compound; symmetry; functional; remark; formation energy [eV per atom]
HfTi; Cm; PBE; doubtful: it includes the strain energy of another functional's geometry; 0.1
CuPt-ordered In₂AsSb; R3m; PBEsol; -; -0.1
SrBi₃; Pm3̄m; PBEsol; -; -0.5
MnFePd; P3m1; PBEsol; not the ground state; 0.2
RhCoAl₂; C2/m; PBEsol; not the ground state; -0.5
InBiTe; P3m1; PBEsol; -; -0.1
KLaHfScO₆; F4̄3m; vdW-DF-C09; doubtful: it includes the strain energy of another functional's geometry; -3.2
SnSi₉; R3m; PBEsol; -; 0.1